MgZn4S4Se in R3m (on the lattice of CdZn4S4Se) was studied in HISS, where its computed smallest valence-to-conduction band gap at the same k-point equals 3.296 eV. WAl5 in R32 (+3.6% uniaxial strain along [1-100], other dimensions held) was studied in HSE06 (remark: without LO-TO splitting), where its highest optical phonon frequency at Γ equals 396 1/cm. Within HSEsol, Hf2N2S in P-3m1 (at a pressure of 8 GPa) is found to have a computed VBM–CBM gap of 1.65 eV. Within MACE-MPA-0 (machine-learned potential), La2Rh3Pt in R-3m is found to have a ΔH_f of -0.82 eV atom⁻¹. Au2CaSiSe2Te2 in C2 was studied in HSE06 (remark: doubtful: the cell's symmetry or starting geometry may have kept it from a lower structure), where its computed VBM–CBM gap equals 0.79 eV. Ga2AlBP4 in Amm2 (ε_[010] = -1.5%, uniaxial) was studied in HLE16, where its computed smallest valence-to-conduction band gap at the same k-point equals 1.537 eV. Within r2SCAN, cotunnite HfO2 (ε_[010] = -2%, uniaxial) is found to have a maximum first-shell bond length around hafnium of 2.521 Å and an average transverse strain of 0.503 %. CrFe5Pd4 in Cmmm was studied in r2SCAN (remark: doubtful), where its computed VBM–CBM gap equals 0.00 eV. Within HSE06, CsPS3 in Immm is found to have a computed VBM–CBM gap of 3.05 eV. Within MACE-MPA-0 (machine-learned potential), In2Al5As4Bi3 in R3m (ε_[1-100] = -0.8%, uniaxial) is found to have a lowest zone-center optical phonon frequency (negative if imaginary) of 17.43 1/cm. InAl3N3As in P3m1 was studied in PBEsol, where its ΔH_f equals -0.57 eV atom⁻¹. AlB3P2As2 in Cmm2 was studied in WC, where its computed smallest valence-to-conduction band gap at the same k-point equals 0.510 eV.